the Ir2PdRuTe8 (10-1) surface (P-1, no. 2) was studied in learned potential, on a structure that it relaxed and DFT didn't, where its MLIP adsorption energy of CO at the MLIP-relaxed geometry, without DFT relaxation equals -1.84 eV.
The (0001) surface of NiGa (P6/mmm) was studied in learned potential, on a structure that it relaxed and DFT didn't, where its MLIP adsorption energy of CO at the MLIP-relaxed geometry, without DFT relaxation equals -1.49 eV.